{"formula": "α-cristobalite SiO2(101) with 4.9 F per nm²", "case": "etch step (*O)3SiF + CHF3(g) → (*O)2SiF2 + *OCHF2 (CHF3 breaking the Si-O back bond), 1.63 nm² cell", "xc": "r²SCAN+rVV10", "remark": "charges from the smooth valence density", "Bader effective charge of the reacting Si atom at the reaction's saddle point [e]": 3.28, "Bader effective charge of the reacting O atom at the reaction's saddle point [e]": -1.58, "Bader effective charge of the reacting C atom at the reaction's saddle point [e]": 1.66, "Bader effective charge of the reacting F atom at the reaction's saddle point [e]": -0.79}